r²SCAN predicts that La₃Rh₂Zn₉ in Immm has a Zn 3d electron count per atom (filled states) of 10 and a band center ε_3d − EF of occupied Zn states of -7.39 eV.